Calculations on diffusion of the interstitial F along the (211) twin boundary in θ-CuAl2 with DFT-r2SCAN (remark: not checked against measurements) yield a point-defect segregation energy from bulk CuAl2 (negative if exothermic) of -0.47 eV.